DFT results

compound, functional, remark, activation barrier from the adsorbed reactant [eV]
surface reaction AlH(N(CH3)2)(ads) → AlH(ads) + N(CH3)2(ads) on Mo(110), optB88-vdW//rev-vdW-DF2, "the same calculation in rev-vdW-DF2 missed its lab check; a bond is so stretched that an adsorbate may be little more than its pieces; the barrier may be far too high, as the path may not begin at the reactant's lowest pose", 0.55